First-principles data

r2SCAN+rVV10 gives one He atom in glassy SiO2 (TS geometry at one supercell's bottleneck, ringed by 7 Si and 7 O atoms and centred 2.12 Å from the nearest atom of the empty host, with a closest He–O contact of 2.35 Å) (remark: a learned potential made the glass) a highest harmonic frequency of the guest (host atoms fixed) of 430 cm^-1 and a 2nd highest harmonic vibrational wavenumber of the guest in the rigid glass of 240 cm^-1.